Calculated properties

With DFT-HSE06, we obtain for BBaF2InO3 (space group P6_3/m) an electron band mass of 0.50 m_0. Calculations on AgLaSe3Sr (space group Cmcm) with DFT (LDA) yield an electron band mass of 1.16 m_0. Calculations on Cl2Pb2Te (space group P-3m1) with DFT (LDA) yield an electron band mass of 0.30 m_0. With DFT-HSE06, we obtain for NaIrTe2 (space group P-3m1) an electron band mass of 0.26 m_0. Calculations on GeLi2S2Se2Sr (space group C2) with DFT-r2SCAN yield an electron band mass of 0.42 m_0. Calculations on SrLuAgSe3 (space group Cmcm) with DFT-r2SCAN yield an electron band mass of 0.61 m_0. With r2SCAN+D3(BJ)-ATM, we obtain for LiNa2Nb3O6 (space group Cm) (remark: doubtful) an electron band mass of 1.31 m_0. Calculations on HgLiRbTe (space group F-43m) with DFT-r2SCAN yield an electron band mass of 0.36 m_0. Calculations on strontium orthosilicate (space group P2_1/m) with DFT-PBEsol yield an electron band mass of 0.44 m_0. Calculations on HgZn2CdSSe3 (space group Cm) with DFT-r2SCAN yield an electron band mass of 0.09 m_0. With optB86b-vdW, we obtain for Cd2K2SSe2 (space group C2/m) an electron band mass of 0.20 m_0. Calculations on Bi3SbSe4Te2 (space group Cm) with r2SCAN+D3(BJ) yield an electron band mass of 0.18 m_0. Calculations on LuNbO2S2 (space group C2) with DFT-r2SCAN (remark: doubtful) yield an electron band mass of 1.00 m_0. Calculations on CsLuSeTe (space group R3m) with DFT-PBEsol yield an electron band mass of 0.41 m_0. Calculations on Ba2CrO6Sb (space group Fm-3m) with DFT-HSE06 yield an electron band mass of 0.49 m_0. With N12, we obtain for CsRb3TeSe (space group I212121) an electron band mass of 0.32 m_0. Calculations on CdK2Se4Si (space group I-42m) with DFT-PBEsol (remark: doubtful) yield an electron band mass of 0.46 m_0. With DFT (LDA), we obtain for K4SSe (space group R-3m) an electron band mass of 0.32 m_0. With DFT-r2SCAN, we obtain for As2SSeTe (space group P2/m) an electron band mass of 0.13 m_0. With PBEsol+D3, we obtain for Al2GaInSb4 (space group P-4m2) (remark: doubtful) an electron band mass of 0.12 m_0. With DFT-r2SCAN, we obtain for BaCdOTe (space group P6_3mc) an electron band mass of 0.21 m_0. With LMBJ, we obtain for CaYAsS (space group R3m) an electron band mass of 0.36 m_0. With DFT (LDA), we obtain for BiILi2O6 (space group Fm-3m) an electron band mass of 0.23 m_0. With DFT-r2SCAN, we obtain for BrCl3CsGeRb (space group Imm2) an electron band mass of 0.18 m_0. Calculations on Br2H5N (space group Imm2) with rVV10 yield an electron band mass of 0.36 m_0. Calculations on CaClCs2I3 (space group Immm) with r2SCAN+D3(BJ) yield an electron band mass of 0.94 m_0. With optB88-vdW, we obtain for K2Na4Rb2S3Se (space group I4mm) an electron band mass of 0.28 m_0. Calculations on AgBr5ClNa2Tl (space group P1) with DFT-r2SCAN yield an electron band mass of 0.48 m_0. With DFT-r2SCAN, we obtain for MgCd5S2Te4 (space group P3m1) an electron band mass of 0.13 m_0. Calculations on FGaSe (space group P2_1/m) with DFT (LDA) yield an electron band mass of 0.36 m_0. With DFT-PBEsol, we obtain for Al2GeS (space group I-42d) an electron band mass of 0.31 m_0. With DFT-PBEsol, we obtain for CdSb2 (space group P43212) an electron band mass of 0.09 m_0.